- S3TeW2 (#31): optB86b-vdW direction-averaged hole mass m_h (harmonic mean) 0.831 mₑ
- WMoS3Se (P3m1), +2.4% biaxial strain in the (0001) plane, other dimensions held: r2SCAN+D3(BJ) direction-averaged hole mass m_h (harmonic mean) 0.665 mₑ, total energy per atom referenced to zero strain 17.77 meV per atom, average of the two in-plane principal stresses (tension taken as positive) 6.291 GPa
- Ca2F2O (#65), at 1.5 gigapascals: DFT-r2SCAN (remark: doubtful) direction-averaged hole mass m_h (harmonic mean) 2.635 mₑ
- strontium zirconium oxide (#62), [010] axis strained uniaxially by +1.5%: rev-vdW-DF2 (remark: doubtful) direction-averaged hole mass m_h (harmonic mean) 7.162 mₑ
- zinc-blende silicon carbide, [110] axis strained uniaxially by +1%: vdW-DF-cx direction-averaged hole mass m_h (harmonic mean) 0.503 mₑ, total energy per atom referenced to zero strain 1.483 meV per atom, σ_uniaxial (tensile > 0) 4.429 GPa; vs experiment: unstrained SiC (3C, F-43m): hole mass = 0.45 m_e
- θ-aluminium oxide (#12), shear strain of +1.5% between the [010] and [100] directions: DFT-PBEsol direction-averaged hole mass m_h (harmonic mean) 3.972 mₑ
- BiKO6Ti2 (#123), at 10 gigapascals: DFT-r2SCAN (remark: doubtful) direction-averaged hole mass m_h (harmonic mean) 1.487 mₑ
- HfSnO4 (I41/a), at 4 GPa: MS2 direction-averaged hole mass m_h (harmonic mean) 1.897 mₑ
- α-silicon nitride, biaxially strained by +1% in the (0001) plane: DFT-PBE (remark: doubtful) direction-averaged hole mass m_h (harmonic mean) 1.371 mₑ, total energy per atom referenced to zero strain 3.018 meV per atom
- Cl6Cs2PbSn (#123), (001)-plane biaxial strain: +2%, cell clamped out of plane: DFT-PBE direction-averaged hole mass m_h (harmonic mean) 0.164 mₑ, total energy per atom referenced to zero strain 6.188 meV per atom, average of the two in-plane principal stresses (tension taken as positive) 1.290 GPa
- NbO6Pb2Sb (#38): DFT-PBEsol direction-averaged hole mass m_h (harmonic mean) 0.399 mₑ
- Ba2O6SnZr (#123): DFT-r2SCAN (remark: doubtful) direction-averaged hole mass m_h (harmonic mean) 1.395 mₑ
- Al3As3InP (#6), [001] axis strained uniaxially by -2.4%: PBE+D4 direction-averaged hole mass m_h (harmonic mean) 0.261 mₑ
- AlN5Sc3Y (#8): vdW-DF direction-averaged hole mass m_h (harmonic mean) 0.430 mₑ
- CdMnTe2 (#8): DFT-PBEsol (remark: doubtful) direction-averaged hole mass m_h (harmonic mean) 0.377 mₑ
- orthorhombic dicalcium silicide (#62), [010] axis strained uniaxially by -3%: DFT-PBEsol direction-averaged hole mass m_h (harmonic mean) 0.456 mₑ, total energy per atom referenced to zero strain 4.392 meV per atom, σ_uniaxial (tensile > 0) -1.726 GPa